DFT results

ωB97X-D3(BJ) run on gaseous C6F12O, name: perfluoro(2-methyl-3-pentanone) finished: zero-point vibrational energy = 2.100 eV
RPBE run on Al at the Σ9 symmetric tilt boundary with GB plane (114) and tilt axis [1-10] in bcc Mo, one solute atom per 0.84 nm² (remark: only its sign in r2SCAN was checked against measurements) finished: change in Griffith work of interfacial separation per solute atom (Rice-Wang, negative if embrittling), solute kept at the site where cleavage finds it = -0.66 eV
r2SCAN+rVV10 run on phosphorus-doped oxide (PSG) with 1 P per 8 Si (Si32P4O74 cell), one H2 molecule (remark: not checked against measurements; the glass is a bond-switching model) finished: solution energy E_sol at the lowest-energy site (gas-phase reference, negative = bound, median over 5 simulation cells) = -0.13 eV, zero-point-corrected solution energy at the lowest-energy site (gas-phase reference, negative when bound, median over 5 cells) = -0.07 eV
harmonic transition-state theory on rev-vdW-DF2 run on reaction Al(Cp)* → Al* + (Cp)* on Al-terminated θ-CuAl2(001) precovered with 10.9 Al per nm², 1.46 nm² cell (remark: this method missed its lab check on clean surfaces' barriers) finished: log10 of the reactive uptake coefficient per gas-surface collision at T = 300 °C = 0.0